hexagonal Mo1 S4 V1 [P$\bar{6}$m2], ε$_{biax}$ = +0.5% in the (0001) plane
functional: DFT (LDA)
magnetic moment per atom: 0.0 μB/atom